{"formula": "HfTaNbC3", "sg": "I4mm", "case": "(110) surface, 6.8 Å film", "xc": "rSCAN", "remark": "doubtful: it includes the strain energy of another functional's geometry", "surface energy [J/m2]": 1.59}